DFT results

We ran ωB97X-D3(BJ) on gaseous SiCl(NCO)⁺ (doublet, cation of: chloro(isocyanato)silicon) and found that its zero-point energy is 0.433 eV, its minimum harmonic frequency ω<sub>min</sub> is 83 cm^-1 and its largest harmonic wavenumber is 2407 cm^-1. We ran LAK on r2SCAN geometries on an O atom (bonded to 1 In, 1 Ga and 1 Zn; 2.44 Å from the defect) at an O vacancy holding one H (charge -1; as H on metal; the missing O was bonded to 1 Ga and 2 Zn; nearest metals Ga at 1.6 Å, Zn at 2.4 Å, Zn at 2.8 Å, Zn at 3.3 Å and Ga at 3.3 Å) in amorphous InGaZnO4 of low density (5.53 g/cm³) (remark: such values missed their lab check; a learned potential made the glass; metals trap two of the electrons, and in HSE06 such forms are almost never as stable as charge +1) and found that its ¹⁷O C_Q is 4.01 MHz. When Sn on Ga's site near the interface of amorphous HfO2 on amorphous InGaZnO4 (6.2 Å into the amorphous InGaZnO4 from interface 1) is calculated with HISS (remark: one site in one model; shallow levels aren't counted), the stable charge state q for any E<sub>F</sub> in the a-InGaZnO<sub>4</sub> gap is 1 e. We ran ωB97M-V without VV10//ωB97X-D3(BJ) on gaseous SnMe3(vinyl) (name: trimethyl(vinyl)tin) and found that its μ is 0.22 D. When gaseous Se(SiMe3)2⁺ (doublet, cation of: bis(trimethylsilyl)selenium) is calculated with ωB97X-D3(BJ), the Se Hirshfeld charge is 0.21 e, the Hirshfeld charge on each trimethylsilyl ligand is 0.39 e, the Hirshfeld N<sub>α</sub> − N<sub>β</sub> for the Se atom is 0.86 and the Hirshfeld spin population on each trimethylsilyl ligand is 0.07. We ran r2SCAN-D4/SMD//B3LYP-D4 on hydrolysis of Ga(OH)<sub>2</sub>(H<sub>2</sub>O)–AsH<sub>2</sub> (a cluster mimicking GaAs) at the Ga–As bond promoted by NH<sub>3</sub>(aq) (3 additional explicit water molecules, 1 M etchant, hydrolysis) (remark: this method missed its lab check; the change with temperature is unreliable; the metal has fewer neighbors than in many solids, so may react far more easily than its film; the metal may hold too few waters; ωB97M-V's barriers on metals are below measured ones) and found that its log10 of the pseudo-first-order Eyring rate constant per bond in s⁻¹ at 80 °C and 1 mol/L etchant is 0.9. We ran r2SCAN+rVV10 on GaMe3 adsorbed on bare NiSi(010), in the setting Pnma, whose b is the shortest axis (undissociated, 0.89 molecules/nm²) (remark: the thin slab distorts; the surface is metastable, as it has a lower form; at best metastable, as a reacted form is lower in r2SCAN+rVV10) and found that its energy cost of deforming the surface to its adsorbed geometry is 0.38 eV, its ΔE<sub>def</sub> of the adsorbate is 1.42 eV, its adsorbate-surface interaction energy relative to the deformed fragments is -2.94 eV and its E<sub>ads</sub>,nl (nonlocal dispersion part of the adsorption energy) is -0.47 eV. We ran HSE06 on TaPd2 (space group Immm) (remark: not checked against measurements) and found that its areal ballistic conductance for transport normal to the (111) plane is 0.869 ×10¹⁵ S/m² and its ballistic conductance per area, mean over all planes is 0.776 ×10¹⁵ S/m². We ran RPBE//rev-vdW-DF2 on Al<sub>3</sub>Ni<sub>2</sub>(11-20) (space group P-3m1) (axes: 4.0 × 4.0 × 4.9 Å) (remark: not checked against measurements) and found that its surface energy is 1.53 J m-2. We ran r2SCAN on the Σ85 (760)[001] symmetric tilt grain boundary in fcc Cu (remark: not checked against measurements; a lower structure may exist; may depend on the cell's size) and found that its separation work is 3.33 J m-2. When the K–Hf pair (neutral atoms, isolated) (lowest-energy state found, zero impact parameter, as a function of c.m. collision energy) is calculated with scalar-relativistic LDA (remark: not checked against measurements; lacks spin-orbit coupling, which matters here), the minimum interatomic separation R<sub>min</sub> in a collision at 1 eV is 2.201 Å, the minimum interatomic separation R<sub>min</sub> in a collision at 3 eV is 1.953 Å, the minimum interatomic separation R<sub>min</sub> in a collision at 10 eV is 1.658 Å, the minimum interatomic separation R<sub>min</sub> in a collision at 30 eV is 1.381 Å and the minimum interatomic separation R<sub>min</sub> in a collision at 100 eV is 1.078 Å. When Pca21-phase ZrO<sub>2</sub> in which Ce fills adjacent cation planes normal to b in turn, on 12.5% of the cation sites (unstressed, Zr<sub>28</sub>Ce<sub>4</sub>O<sub>64</sub> simulation cell, uniform polarization switching through a tetragonal intermediate structure) is calculated with LDA (remark: the same calculation in r2SCAN+rVV10 missed its lab check; real films switch at far lower fields), the E<sub>c</sub> (intrinsic, max. path slope, forward) is 7.6 MV/cm and the backward-switching intrinsic E<sub>c</sub>, from the steepest gradient of the energy–polarization path is 7.6 MV/cm. We ran DD-r2SCAN on the Zn<sub>i</sub> defect in Ge (total spin moment of 0 μB in the +2 charge state and 1 μB in the +1 charge state) (remark: such barriers missed their lab check, and real ones can be far lower) and found that its classical hole capture barrier at charge +1 from the configuration coordinate diagram is 0.00 eV and its Marcus barrier for hole capture in charge state +1 is 0.00 eV. When the gas-phase ion-pair formation e⁻ + InCl(NEtMe) → In(NEtMe)⁺ + Cl⁻ + e⁻ is calculated with CCSD(T)//ωB97X-D3(BJ) (remark: not checked against measurements), the thermodynamic energy threshold E<sub>thr</sub> at 0 K is 5.70 eV. When a C5H4C2H5 adsorbate layer on the iridium (211) surface (periodic surface cell of 1.82 square nanometres) is calculated with rev-vdW-DF2, the Φ at 0.5 adsorbates per nm² is 4.92 eV, the Δq<sub>Bader</sub> per adsorbate (mean, negative for electron gain) at 0.5 nm⁻² is -0.09 e, the Φ at 1.1 adsorbates per nm² is 4.48 eV, the Δq<sub>Bader</sub> per adsorbate (mean, negative for electron gain) at 1.1 nm⁻² is -0.14 e, the Φ at 1.6 adsorbates per nm² is 4.12 eV and the Δq<sub>Bader</sub> per adsorbate (mean, negative for electron gain) at 1.6 nm⁻² is -0.16 e. We ran r2SCAN on diffusion of the Si vacancy along the metastable form of the coincidence interface of C54 TiSi2(001) with N-terminated wurtzite AlN(000-1) (4:9 surface cell match, 0.1° rotation, AlN strained by 2.5% and 1.9%, a < b < c setting) (remark: this method missed its lab check; an idealized interface; the clean interface may be only metastable) and found that its energy of the defect at the boundary minus that of the same defect in bulk TiSi<sub>2</sub> is -2.54 eV. When a threefold-coordinated N with a dangling bond (bonded to two Si and one Ga) near Si<sub>3</sub>N<sub>4</sub>/GaN interfaces on polar GaN faces (1.4 Å into the amorphous Si3N4 from interface 1, the Ga face, (0001), of GaN against Si3N4, total charge 0, reaction: N• + H2 → N-H + H) is calculated with r2SCAN (remark: one path at one site in one model; only H's modes are counted; not checked against measurements), the forward-barrier shift from zero-point motion with hydrogen is -0.086 eV, the ΔZPE of the forward barrier for D is -0.061 eV, the ZPE correction to the reverse activation energy (H) is -0.061 eV, the zero-point energy correction to the reverse barrier for deuterium is -0.043 eV, the reaction ZPE change, products minus reactants, with ¹H is -0.025 eV and the reaction-energy shift from zero-point motion for ²H is -0.018 eV. When wurtzite GaN with Be on 16.7% of the cation sites and Ti on 16.7% of the cation sites (stress-free, one quasi-random Ga32Be8Ti8N48 cell) is calculated with r2SCAN+rVV10, the average Bader charge of Ga is 1.66 e, the average Bader charge of Be is 1.73 e, the average Bader charge of Ti is 2.04 e and the average Bader charge of N is -1.73 e. When Mo<sub>5</sub>Si<sub>3</sub> (space group I4/mcm) (Si excess of 0.2 at.%) is calculated with PBEsol + transition-state theory with r2SCAN vibrations (remark: the same calculation in r2SCAN missed its lab check on diffusion in compounds; a lower path may exist), the activation energy for net-transport (non-tracer) diffusion of Mo along the c axis at 300 °C is 2.69 eV, the base-10 logarithm of the net-transport diffusion coefficient of molybdenum along [001], as distinct from its tracer value, in cm²/s at 100 °C is -39.3, the base-10 logarithm of the net-transport diffusion coefficient of molybdenum along [001], as distinct from its tracer value, in cm²/s at 300 °C is -26.7 and the base-10 logarithm of the net-transport diffusion coefficient of molybdenum along [001], as distinct from its tracer value, in cm²/s at 400 °C is -23.2. When an O atom (neighbours Ga at 1.85 Å (which has 3 O), Ga at 1.86 Å (4 O), Zn at 1.97 Å (4 O); 3.17 Å from the defect) at an O vacancy (charge +1; the missing O was bonded to 1 Ga and 2 Zn; nearest metals Ga at 1.9 Å, Zn at 2.1 Å, Zn at 2.5 Å, Zn at 3.2 Å and Ga at 3.3 Å) in amorphous In-Ga-Zn oxide (In:Ga:Zn = 1:1:2) is calculated with HSE06 on r2SCAN geometries (remark: not checked against measurements; a learned potential made the glass; this form is never the stable one in HSE06), the isotropic component of the ¹⁷O hyperfine tensor is -46.5 MHz, the principal ¹⁷O hyperfine coupling constant of smallest magnitude is -35.1 MHz, the intermediate-magnitude principal value of the ¹⁷O hyperfine tensor is -35.8 MHz and the ¹⁷O hyperfine tensor eigenvalue of greatest magnitude is -68.7 MHz. When the reaction of [Zn(H<sub>2</sub>O)<sub>6</sub>]²⁺ with CHN<sub>4</sub>⁻ in water to give [Zn(CHN<sub>4</sub>)(H<sub>2</sub>O)<sub>5</sub>]⁺ and H<sub>2</sub>O (ligand, in any protonation state: tetrazolate) is calculated with ωB97M-V/SMD//B3LYP-D4 with no outer waters (remark: this method missed its lab check; the method's mean absolute error on like measurements is 8.1 log units), the log10 of the stability constant at 25 °C is 4.9 and the standard-state reaction Gibbs free energy (25 °C) is -27.8 kJ/mol. When the Bi<sub>Cu</sub> defect in cuprite (Cu<sub>2</sub>O) (atoms exchanged with reservoirs of the pure elements) is calculated with r2SCAN with HSE06 band edges (remark: not converged with the cell's size; not checked against measurements), the formation energy with the Fermi level at midgap is 1.24 eV and the defect charge state q (E<sub>F</sub> at midgap) is 1 e. When a Zn atom (neighbours O at 1.90, 1.90 and 1.92 Å; nearest metal Zn at 2.91 Å; 2.17 Å from the defect) at an O vacancy (charge +2; the missing O was bonded to 2 In and 2 Zn; nearest metals In at 1.8 Å, Zn at 2.2 Å, Zn at 2.5 Å, In at 2.9 Å and Zn at 3.2 Å) in indium zinc oxide (amorphous, 1 In per 5 Zn) is calculated with LAK on r2SCAN geometries (remark: such values missed their lab check; a learned potential made the glass), the C_Q (e²qQ/h) of ⁶⁷Zn is 54.2 MHz and the η<sub>Q</sub> is 0.25. When the S–V pair (neutral atoms, isolated) (lowest-energy state found, with respect to the isolated atoms) is calculated with scalar-relativistic MP2 (remark: not checked against measurements), the potential energy of interaction with the atoms 0.2 Å apart is 7153.4 eV, the potential energy of interaction with the atoms 0.25 Å apart is 4594.9 eV, the potential energy of interaction with the atoms 0.3 Å apart is 3043.0 eV, the potential energy of interaction with the atoms 0.35 Å apart is 2068.0 eV, the potential energy of interaction with the atoms 0.4 Å apart is 1457.8 eV and the potential energy of interaction with the atoms 0.45 Å apart is 1062.6 eV. When CH<sub>3</sub>CH<sub>2</sub>CH<sub>2</sub>* → CH<sub>3</sub>CH<sub>2</sub>CH* + H* on Ni(111) is calculated with RPBE//rev-vdW-DF2, the transition-state energy relative to the adsorbed reactant is 0.39 eV. When gaseous Sn(tBu)(NMe2)2 (name: (tert-butyl)bis(dimethylamido)tin) is calculated with ωB97X-D3(BJ), the r(Sn-C) (center to ligand) is 2.208 Å, the r(Sn-N) (center to ligand) is 2.040 Å, the smallest angle subtended at tin by its carbon and nitrogen neighbours is 103 °, the largest ∠C–Sn–N is 108 ° and the N–Sn–N valence angle is 101 °. When cyclo[C(CHCH)CHCHCHCH]_ads → cyclo[C(CCH)CHCHCHCH]_ads + H_ads at the molybdenum (110) surface is calculated with optB88-vdW//rev-vdW-DF2 (remark: not checked against measurements), the energy of reaction with all species adsorbed separately is -0.35 eV. When 4-atom Cu nucleus on an Al(111) substrate (putative global minimum, unreacted with the surface) is calculated with PBEsol (remark: the same calculation in r2SCAN+rVV10 missed its lab check), the energy gain per atom on clustering of isolated adatoms (positive if clustering is favorable) is 0.46 eV, the reaction energy for cluster(N) → cluster(N−1) + isolated adatom, all adsorbed is 0.64 eV, the E/atom above the bulk metal is 0.46 eV, the average binding energy per atom of the supported cluster, free-atom reference (positive = bound) is 3.61 eV and the energy to split into supported clusters of 2 and 2 atoms is 0.93 eV. When a C atom (bonded to 3 H and N; one of 2 alike) of intact adsorbed HNMe2 on amorphous Al<sub>2</sub>O<sub>3</sub> with a surface fluorine density of 7.2 nm⁻² (adsorbate coverage of 0.90 per nm²) is calculated with r2SCAN ΔSCF on r2SCAN+rVV10 geometries (remark: not checked against measurements; one small patch, and a learned potential made the glass; the surface is metastable, as it has a lower form), the core-level C 1s binding-energy shift (relative to C bonded to 3 H and N in gaseous HNMe2) is 1.05 eV, the initial-state part of the C 1s shift (relative to C bonded to 3 H and N in gaseous HNMe2) is 1.93 eV and the final-state (screening) part of the C 1s shift (relative to C bonded to 3 H and N in gaseous HNMe2) is -0.88 eV. We ran CCSD(T)//ωB97X-D3(BJ) on the HfBr<sub>2</sub> + Cl⁺ + 2e⁻ channel in the electron ionization of gas-phase HfClBr<sub>2</sub> (remark: not checked against measurements) and found that its thermodynamic energy threshold E<sub>thr</sub> at 0 K is 18.01 eV. When the Sc–Ti pair (neutral atoms, isolated) (lowest-energy state found, with respect to the isolated atoms) is calculated with scalar-relativistic MP2 (remark: not checked against measurements; far from CCSD(T), as second order isn't enough), the potential energy of interaction with the atoms 1.3 Å apart is 16.17 eV, the potential energy of interaction with the atoms 1.4 Å apart is 9.023 eV, the potential energy of interaction with the atoms 1.5 Å apart is 4.578 eV, the potential energy of interaction with the atoms 1.6 Å apart is 1.780 eV and the potential energy of interaction with the atoms 1.8 Å apart is -1.204 eV. We ran HSE06 on the Ni<sub>Si</sub> defect in Si (charge +1, spin 1/2, about C3v symmetry, nucleus: Si with 1 Ni at 2.28 Å and 3 Si at 2.36 Å, 2.28 Å from the atom with the most spin) (remark: sensitive to the k-mesh) and found that its integrated spin magnetization in the atom's Voronoi volume is 0.233 electrons, its site-projected net spin of s character (PAW sphere) is 0.014 electrons and its integrated p spin density inside the atomic PAW sphere is 0.093 electrons.